Calculations on the band of the symmetric Hf-Cl stretch of Cl bonded to Hf (one mode per cell) at the reacting site after the step Si-H* + HfCl4 → Si-HfCl3* + HCl on hydrogen-terminated silicon (111) with one hydrogen atom on every surface atom (computational cell 1.2 nm² in area) with r2SCAN+rVV10 (remark: not checked against measurements; this method's intensities are noisy on Si and Ge, and weak ones by twofold or more; the product may have lower forms) yield an out-of-plane IR intensity per cell of 13 km/mol.